First-principles data

| Compound | Space group | System | Functional | Result |
|---|---|---|---|---|
| MgO₂Zn | #26 | uniaxially strained by +1% along [100] | r²SCAN | distance from magnesium to the furthest atom in its first coordination sphere 1.979 Å; mean transverse strain ε_trans -0.371 % |
| Al₄Mg₃N₈Zn₃ | #5 | uniaxially strained by -3% along [010] | r²SCAN | distance from magnesium to the furthest atom in its first coordination sphere 2.419 Å; mean transverse strain ε_trans 1.326 % |
| Mg₃S₃Se₄Zn₄ | #44 | -4.5% equibiaxial strain in (001) | GGA-PBEsol | distance from magnesium to the furthest atom in its first coordination sphere 2.521 Å; (001) out-of-plane strain 5.490 % |
| MgO₄SiZn | #74 | - | r²SCAN | distance from magnesium to the furthest atom in its first coordination sphere 2.071 Å |
| MgMnN₃Zn | #9 | -1.2% equibiaxial strain in (100) | GGA-PBE | distance from magnesium to the furthest atom in its first coordination sphere 2.108 Å; (100) out-of-plane strain 1.047 % |
| MgO₄PtTi | #74 | uniaxially strained by -2% along [001] | GGA-PBEsol | distance from magnesium to the furthest atom in its first coordination sphere 2.046 Å; mean transverse strain ε_trans 0.679 % |
| forsterite (Mg2SiO4) | Pnma | -0.75% uniaxial strain along [100] | r²SCAN | distance from magnesium to the furthest atom in its first coordination sphere 2.200 Å; mean transverse strain ε_trans 0.155 % |
| MgN₄Si₂Zn | #4 | uniaxially strained by +1.6% along [100] | GGA-PBEsol | distance from magnesium to the furthest atom in its first coordination sphere 2.116 Å; mean transverse strain ε_trans -0.398 % |